{"formula": "rhombohedral NiGeO3", "sg": "R-3, no. 148", "case": "(0001) face, 13.6 Å film", "xc": "HSE06", "surface energy γ [J m⁻²]": 0.83}